According to HSE06@PBE, W2Mo2S7Se (P3m1) has a calculated Eg (direct) of 1.668 eV.